FeGeK2Te4 [I-42m], -1% uniaxial strain along [001]
functional: mTASK
total magnetic moment per atom: 0.5 Bohr magnetons per atom

MnPd5 [P-62m]
functional: DFT (PBEsol)
remark: not the ground state
total magnetic moment per atom: 0.8 Bohr magnetons per atom

BiFe2NbO6 [R3]
functional: vdW-DF-C09
total magnetic moment per atom: 0.8 Bohr magnetons per atom

Mn4Pd4BiSb3 [P-43m]
functional: AM05
total magnetic moment per atom: 1.4 Bohr magnetons per atom

Ag2InO4Ti [C2/m]
functional: HSE06 hybrid DFT
remark: not the ground state
total magnetic moment per atom: 0.0 Bohr magnetons per atom

Fe5Ga [C2/m], +2.4% uniaxial strain along [010], other dimensions held
functional: r2SCAN meta-GGA
total magnetic moment per atom: 2.1 Bohr magnetons per atom

Co2CuSn [P4/mmm]
functional: r2SCAN meta-GGA
remark: doubtful: it relaxed to a cell whose proportions differ from the given one's by over 8%
total magnetic moment per atom: 0.8 Bohr magnetons per atom

Fe3Al [Fm-3m], +3.6% biaxial strain in the (111) plane, other dimensions held
functional: LAK
total magnetic moment per atom: 2.1 Bohr magnetons per atom
measured: unstrained Fe3Al (Fm-3m): saturation moment per atom = 1.3 μB

Fe4HfRu [F-43m]
functional: PBEsol+SOC
total magnetic moment per atom: 1.6 Bohr magnetons per atom

Ni5Sn [Cmmm]
functional: AM05
total magnetic moment per atom: 0.1 Bohr magnetons per atom

MgCrO2 [P4/mmm]
functional: DFT (PBEsol)
remark: not the ground state
total magnetic moment per atom: 0.9 Bohr magnetons per atom

Al3Co4Fe [P4/mmm], on the lattice of FeCo4Ga3
functional: DFT (PBEsol)
total magnetic moment per atom: 0.6 Bohr magnetons per atom

Cu2SnGeO6 [Pmm2]
functional: HSE06+D3(BJ)
remark: not the ground state
total magnetic moment per atom: 0.2 Bohr magnetons per atom

Cu2FeS4Si [I-42m]
functional: r2SCAN meta-GGA
remark: not the ground state
total magnetic moment per atom: 0.5 Bohr magnetons per atom

Pb2VO4 [I4/mmm], on the lattice of Ba2VO4
functional: DFT (PBEsol)
total magnetic moment per atom: 0.1 Bohr magnetons per atom

Ga2In6Mn [P-62m]
functional: HSE12
total magnetic moment per atom: 0.5 Bohr magnetons per atom

CoFe2 [I4/mmm]
functional: HSE06 hybrid DFT
total magnetic moment per atom: 2.6 Bohr magnetons per atom

AuCa2Co3 [R-3m], +1% biaxial strain in the (10-10) plane
functional: DFT-LDA
total magnetic moment per atom: 0.6 Bohr magnetons per atom

FeMnMo2 [F-43m]
functional: MS2
remark: doubtful
total magnetic moment per atom: 0.8 Bohr magnetons per atom

F6GaInMn [P312]
functional: HSE06+SOC
total magnetic moment per atom: 0.6 Bohr magnetons per atom

Ag2MnSnTe4 [I-42m]
functional: r2SCAN meta-GGA
total magnetic moment per atom: 0.6 Bohr magnetons per atom

Fe2Pt3 [I4/mmm], on the lattice of Fe2Ni3
functional: BLYP
total magnetic moment per atom: 1.1 Bohr magnetons per atom

MnCo4Tl2In [Pmmm]
functional: HLE17
total magnetic moment per atom: 1.1 Bohr magnetons per atom

Cd3MnSe4 [P-42m]
functional: DD-RSH-CAM
total magnetic moment per atom: 0.0 Bohr magnetons per atom